First-principles data

With SevenNet-l3i5 (machine-learned potential), we obtain for SrRuPb$_2$O$_6$ (P2$_1$/c, monoclinic) (remark: without LO-TO splitting) a maximum zone-center phonon frequency (no LO-TO splitting) of 590 cm-1. With PBEsol, we obtain for BaCa2Mg2Sn2 (R-3m) (remark: without LO-TO splitting) a maximum zone-center phonon frequency (no LO-TO splitting) of 257 cm-1. With PBEsol, we obtain for La$_2$AsTe (R$\bar{3}$m, rhombohedral) (remark: without LO-TO splitting) a maximum zone-center phonon frequency (no LO-TO splitting) of 174 cm-1. With PBEsol, we obtain for Pd4CuAl3 (P4/mmm) (remark: without LO-TO splitting) a maximum zone-center phonon frequency (no LO-TO splitting) of 319 cm-1. Calculations on TiNbMo (P3m1, trigonal) with PET-OMAD-S (machine-learned potential) (remark: without LO-TO splitting) yield a maximum zone-center phonon frequency (no LO-TO splitting) of 210 cm-1. Calculations on Co$_2$ZnSi (P4/mmm, tetragonal) with PBEsol (remark: without LO-TO splitting) yield a maximum zone-center phonon frequency (no LO-TO splitting) of 397 cm-1. With PET-MAD-S 1.6 (machine-learned potential), we obtain for SrCaAg$_3$ (Cmcm, orthorhombic) (remark: without LO-TO splitting) a maximum zone-center phonon frequency (no LO-TO splitting) of 178 cm-1. Calculations on Sc$_3$NO$_3$ (P2$_1$/m, monoclinic) with PBEsol (remark: without LO-TO splitting) yield a maximum zone-center phonon frequency (no LO-TO splitting) of 700 cm-1. With PBEsol, we obtain for MgVRu$_2$ (P4/mmm, tetragonal) (remark: without LO-TO splitting) a maximum zone-center phonon frequency (no LO-TO splitting) of 332 cm-1. With MEAM (force field), we obtain for Fe$_2$CoNi$_4$ (I4/mmm, tetragonal) (remark: without LO-TO splitting) a maximum zone-center phonon frequency (no LO-TO splitting) of 308 cm-1. Calculations on Ti2Ni2AlBi (I-42d) with r²SCAN (remark: without LO-TO splitting) yield a maximum zone-center phonon frequency (no LO-TO splitting) of 356 cm-1. With PET-OMAD-S (machine-learned potential), we obtain for Zr$_2$TaGe$_2$ (P4/mbm, tetragonal) (remark: without LO-TO splitting) a maximum zone-center phonon frequency (no LO-TO splitting) of 274 cm-1.